First-principles data

Formula  System  Theory  Remark  Formation energy with Fermi level in mid gap [eV]
baddeleyite (ZrO2)  Cl_i, at the defect's most favorable μ limit  r2SCAN with HSE06 band edges  further charges may be stable  4.71